Simulation summary

monoclinic (P21/c) HfO2 with La on 12.5% of the cation sites, Si on 6.25% of the cation sites and compensating vacancies on 3.12% of the O sites, stress-free, one quasi-random Hf26La4Si2O62 cell; r2SCAN+rVV10 (remark: a more distorted form of the stress-free monoclinic phase is lower); monoclinic angle: 98.3 degrees; volume per cation site: 35.50 Å³
magnesium and tantalum co-doped Hf0.5Zr0.5O2, monoclinic P21/c polymorph, 3.12% and 6.25% of cation sites respectively, fully relaxed, single Zr15Hf14Ta2MgO64 SQS; r2SCAN+rVV10; monoclinic angle: 99.2 degrees; volume per cation site: 34.39 Å³